Calculated properties

r2SCAN+rVV10 predicts that AgAlP2Se6 [C2] has an Ag phonon band center of 55 cm^-1, an Al phonon band center of 248 cm^-1, a P phonon band center of 372 cm^-1 and a Se phonon band center of 141 cm^-1.
r2SCAN gives Al4La [I4/mmm] a La phonon band center of 88 cm^-1 and an Al phonon band center of 237 cm^-1.
r2SCAN gives NaScP2S6 [Fdd2] a Na phonon band center of 128 cm^-1, a Sc phonon band center of 215 cm^-1, a P phonon band center of 413 cm^-1 and a S phonon band center of 241 cm^-1.
r2SCAN gives Ga2GeN4Zn [I-42m] a Zn phonon band center of 192 cm^-1, a Ga phonon band center of 240 cm^-1, a Ge phonon band center of 284 cm^-1 and a N phonon band center of 600 cm^-1.
r2SCAN predicts that NaNbSe2 [P63/mmc] has a Na phonon band center of 172 cm^-1, a Nb phonon band center of 204 cm^-1 and a Se phonon band center of 173 cm^-1.
r2SCAN+U gives CoF3Na [Cmcm] a Na phonon band center of 184 cm^-1, a Co phonon band center of 222 cm^-1 and a F phonon band center of 279 cm^-1.
r2SCAN gives ZnPtF6 [P-31c] a Zn phonon band center of 186 cm^-1, a Pt phonon band center of 197 cm^-1 and a F phonon band center of 337 cm^-1.
r2SCAN gives AlMnNd3S7 [P6_3] a Nd phonon band center of 105 cm^-1, a Mn phonon band center of 144 cm^-1, an Al phonon band center of 339 cm^-1 and a S phonon band center of 235 cm^-1.